formula  space group  case  method  average outward relaxation of the first-neighbor shell around the defect [Å]  max. displacement of host atoms [Å]
α-Ge3N4  -  neutral nitrogen vacancy (V_N) (site 2 of 4), 28-atom host supercell  DFT (PBE)  -0.070  0.127
ordered Hf0.5Ti0.5N  P4/mmm  neutral titanium vacancy (V_Ti), +2% biaxial strain in the (001) plane, 32-atom supercell  DFT (PBEsol)  0.117  0.144
ScTaO4  Pc  neutral oxygen vacancy (V_O) (site 3 of 4), 24-atom host supercell  DFT (PBEsol)  -0.005  0.093
zinc-blende InSb  F-43m  neutral Sb vacancy, 32-atom cell  DFT (PBE)  -0.093  0.705
Ga4N2PAs  P3m1  neutral gallium vacancy (V_Ga) (next to 3 N), 32-atom host supercell  DFT (PBE)  0.233  0.424
InAuAl2P4  Pmm2  neutral phosphorus on the gold site (P_Au), 32-atom host supercell  DFT (PBEsol)  -0.149  0.205
GeSiS2Se2  C2  neutral germanium on the silicon site (Ge_Si), 30-atom host supercell  DFT-LDA  0.089  0.096
MnAl2O4 spinel  -  neutral oxygen vacancy (V_O), 28-atom host supercell  DFT (r2SCAN)  -0.070  0.317